Calculated properties

- Gd,F-codoped polar orthorhombic ZrO₂ (Pca2₁) with Gd on 12.5% of cation sites and F on 6.25% of anion sites, σ = 0, one Zr₂₈Gd₄O₆₀F₄ SQS supercell, coherent polarization reversal with polar/spacer layer exchange: r²SCAN+rVV10 (remark: 4f levels left out) volume per cation site at the transition state 35.15 Å³, calculated bandgap (at the transition state) 4.35 eV